| Formula | Symmetry | Method | Result | measured |
|---|---|---|---|---|
| Sr2YBiO6 | No. 12 | HSE06 | conduction-band effective mass 0.50 m_0 | - |
| NaNO3 | R32 | SevenNet-0 (machine-learned potential) | ΔEf -0.98 eV/atom | NaNO3 (R-3c): formation enthalpy = -467.85 kJ/mol (298 K) |
| Ir3Ga2Al | No. 123 | PET-OMAD-S (machine-learned potential) | Hill shear modulus 83.15 GPa; Young's modulus (Voigt–Reuss–Hill average) 221.9 GPa; C11 305.9 GPa; C12 181.9 GPa; C13 182.9 GPa; C33 305.1 GPa | - |
| Ti2NbMg | No. 123 | r²SCAN+D3(BJ)-ATM | ΔEf 0.10 eV/atom | - |